{"formula": "Ga2MnKO5", "sg": "C2/m", "xc": "r2SCAN+U", "volume per atom [A^3/atom]": 12.6}
{"formula": "Bi2Pb3Ca8Cs2", "sg": "I4/mmm", "xc": "GGA-PBE", "calculated density [g/cm³]": 4.42, "decomposition energy ΔE_d (compound minus competing phases) [meV/atom]": 27, "energy of cohesion [eV/atom]": 2.65}
{"formula": "A15 Cr3Ge", "case": "spin polarisation off", "experiment": "Cr3Ge (A15, Pm-3n): band gap 0 eV (a metal, no gap)", "xc": "r²SCAN", "calculated energy band gap [eV]": 0.00}
{"formula": "Pr2MgMnO6", "sg": "R-3", "xc": "r2SCAN+U", "remark": "4f moments left out", "total magnetic moment per atom [μB per atom]": 0.00}
{"formula": "Ca2RbCsF6", "sg": "Fm-3m", "xc": "r2SCAN0", "calculated energy band gap [eV]": 10.25}
{"formula": "NiMnTe2O6", "sg": "P21/c", "xc": "r2SCAN+U", "heat of formation [eV/atom]": -1.36}
{"formula": "Rb4MoO6", "sg": "P1", "xc": "r2SCAN+rVV10", "calculated energy band gap [eV]": 1.67}
{"formula": "MoNbLaKO6", "sg": "P63/mmc", "xc": "r²SCAN", "volume per atom [A^3/atom]": 13.0}
{"formula": "Ba2MnO2(CO3)", "sg": "Pmc21", "xc": "r²SCAN", "calculated density [g/cm³]": 5.26, "decomposition energy ΔE_d (compound minus competing phases) [meV/atom]": 85, "energy of cohesion [eV/atom]": 5.62}
{"formula": "Ti3CuP2", "sg": "P-4m2", "xc": "r²SCAN", "calculated energy band gap [eV]": 0.00}
{"formula": "Ca2Fe2O5 (dicalcium ferrite)", "sg": "Ima2", "experiment": "Ca2Fe2O5 (Pnma): formation enthalpy -2130.1 kJ/mol (298 K)", "xc": "GGA-PBE", "heat of formation [eV/atom]": -2.08}
{"formula": "Au3Cs4PH2", "sg": "Amm2", "xc": "r2SCAN+rVV10", "calculated density [g/cm³]": 6.25, "decomposition energy ΔE_d (compound minus competing phases) [meV/atom]": 69, "energy of cohesion [eV/atom]": 2.63}
{"formula": "LiClO4·3H2O", "sg": "P63mc", "experiment": "density 1.89 g/cm³", "xc": "r2SCAN+rVV10", "calculated density [g/cm³]": 2.05, "decomposition energy ΔE_d (compound minus competing phases) [meV/atom]": 10, "energy of cohesion [eV/atom]": 3.40}
{"formula": "Ni4ZrB2", "sg": "P42/mnm", "xc": "r²SCAN", "total magnetic moment per atom [μB per atom]": 0.00}
{"formula": "BeSrGe", "sg": "P63/mmc", "xc": "r²SCAN", "bulk elastic modulus [GPa]": 57}
{"formula": "OsKO3", "sg": "Fd-3m", "xc": "r2SCAN+rVV10", "total magnetic moment per atom [μB per atom]": 0.00}
{"formula": "YbTm2CO2", "sg": "P-3m1", "xc": "r²SCAN", "volume per atom [A^3/atom]": 14.1}
{"formula": "K2NaAlP2", "sg": "Ibam", "xc": "r²SCAN", "bulk elastic modulus [GPa]": 28}
{"formula": "TlMn2AsTe", "sg": "P4/nmm", "xc": "r2SCAN+rVV10", "calculated density [g/cm³]": 6.74, "energy of cohesion [eV/atom]": 3.36, "density of states at the Fermi energy [per eV per atom]": 0.20}
{"formula": "orthorhombic copper metagermanate", "experiment": "density 5.11 g/cm³", "xc": "r2SCAN+rVV10", "calculated density [g/cm³]": 5.23, "decomposition energy ΔE_d (compound minus competing phases) [meV/atom]": 57, "energy of cohesion [eV/atom]": 4.75}
{"formula": "NaN5 (sodium pentazolate)", "sg": "Cm", "xc": "HSE06", "volume per atom [A^3/atom]": 13.3}
{"formula": "TlNaS2", "sg": "I-42d", "xc": "GGA-PBEsol", "volume per atom [A^3/atom]": 27.6}
{"formula": "ZnKAs", "sg": "P-6m2", "xc": "HSE06", "calculated energy band gap [eV]": 1.13}
{"formula": "GePO2F5", "sg": "I212121", "xc": "r²SCAN", "volume per atom [A^3/atom]": 15.6}